Compound; Symmetry; Theory; Remark; Formation energy per atom [eV/atom]
tetragonal CaAgAl6; P4/mmm, no. 123; HSE; doubtful: it includes the strain energy of another functional's geometry; -0.14
cubic LiCu3TiS4; P-43m, no. 215; HSE; -; -0.99
monoclinic V3Si5Ge; C2, no. 5; optB88-vdW; doubtful: it includes the strain energy of another functional's geometry; -0.27
tetragonal In2SnSe; I-42d, no. 122; N12; -; -0.11
cubic TiAsH; F-43m, no. 216; RPA@r²SCAN; -; 0.10
ZnAlAsO; Pca21; GGA-PBEsol; -; -0.98
tetragonal AgCuIn2Se4; I-42m, no. 121; r²SCAN; -; -0.54
rhombohedral MgSc2O; R3m, no. 160; GGA-PBEsol; -; -1.52